Calculations on interstitial O near the interface of Al2O3 on GaN(0001) (0.2 Å into the amorphous Al2O3 from interface 2, the N face, (000-1), of GaN against Al2O3, bonded to 3 Al at charge 0, bonded to 4 Al at charge -2) with TASK (remark: one site in one model; shallow levels aren't counted; the defect moves or rebonds away from this site; its depth differs with its charge) yield a stable charge state at the VBM of GaN of 0.00 e and a stable charge state for the Fermi level at the GaN conduction band minimum of -2 e.
With r2SCAN, we obtain for an N vacancy with added 2 F near the interface of Si3N4 on the polar faces of GaN (1.4 Å into the amorphous Si3N4 from interface 2, the N face, (000-1), of GaN against Si3N4) (remark: one site in one model; shallow levels aren't counted) a stable charge state at the VBM of GaN of 2 e and a stable charge state for the Fermi level at the GaN conduction band minimum of -1 e.
Calculations on interstitial H near SiO₂ on polar GaN faces (1.8 Å into the amorphous SiO2 from interface 1, the Ga face, (0001), of GaN against SiO2, bonded to 1 O at charge +1, bonded to 1 Ga at charge -1) with TASK (remark: one site in one model; shallow levels aren't counted) yield a stable charge state at the VBM of GaN of 1 e and a stable charge state for the Fermi level at the GaN conduction band minimum of -1 e.
Calculations on an O vacancy near the interface of Al2SiO5 on GaN(0001) (5.0 Å into the amorphous Al2SiO5 from interface 1, the Ga face, (0001), of GaN against Al2SiO5, at a site bonded to 2 Al + 1 Si) with r2SCAN (remark: one site in one model; shallow levels aren't counted; a lower structure may be missing) yield a stable charge state at the VBM of GaN of 2 e and a stable charge state for the Fermi level at the GaN conduction band minimum of 0.00 e.
Calculations on V_Ga near the HfO₂/GaN(0001) interface (depth 3.5 Å in GaN, interface 1 = Ga-polar (0001) GaN meeting HfO₂, 4 N nearest neighbours) with HSE06 (remark: one site in one model; shallow levels aren't counted; the defect moves or rebonds away from this site; includes a wider rearrangement of the stack) yield a stable charge state at the VBM of GaN of 4 e and a stable charge state for the Fermi level at the GaN conduction band minimum of -3 e.